Calculated properties

[optB88-vdW//r²SCAN+rVV10] amorphous HfO2 with 6.7 OH per nm², reaction O-H* + LaCp3 → O-La(C5H5)2* + CpH (LaCp3 = tris(cyclopentadienyl)lanthanum) at a full inhibitor layer of aniline (bound by aniline + OH* → C6H6N* + H2O; 4.2 per nm²), less one molecule per cell,, 1.19 nm² cell (remark: not checked against measurements; a surface atom is drawn up, over an unknown barrier; one patch of a glass that a learned potential made): reaction energy from the separated reactants to the adsorbed products = 0.02 eV, energy of the separated products relative to the separated reactants = -0.11 eV
[rev-vdW-DF2//r²SCAN+rVV10] bare Ru(0001), reaction [C3H4F3S]* + HfCl4 → Cl* + [C3H4F3S]HfCl3 at a full inhibitor layer of CF3C2H4SH (bound by CF3C2H4SH → C3H4SF3* + ½ H2; 5.7 per nm²), 1.57 nm² cell (remark: not checked against measurements): energy of the separated products relative to the separated reactants = 0.73 eV
[rev-vdW-DF2//r²SCAN+rVV10] (101) face of α-cristobalite (SiO2) bearing 4.9 silicon–hydrogen bonds per square nanometer, reaction Si-H* + Mo(PhEt)2 → Si-Mo(PhEt)(PhEt·H)* (Mo(PhEt)2 = bis(ethylbenzene)molybdenum), 1.63 nm² supercell (remark: not checked against measurements; the path runs on past a lower product): reaction energy from the separated reactants to the adsorbed products = 0.86 eV
[rev-vdW-DF2//r²SCAN+rVV10] bare Cu(111), reaction CCTBA → Co2(CO)5(C6H10)* + CO* (CCTBA = dicobalt hexacarbonyl tert-butylacetylene) at a full inhibitor layer of aniline (bound by aniline → C6H6N* + ½ H2; 5.4 per nm²), less one molecule per cell,, 1.48 nm² cell (remark: not checked against measurements; a product has no bond to the surface, and might desorb; a surface atom is drawn up, over an unknown barrier): reaction energy from the separated reactants to the adsorbed products = 1.17 eV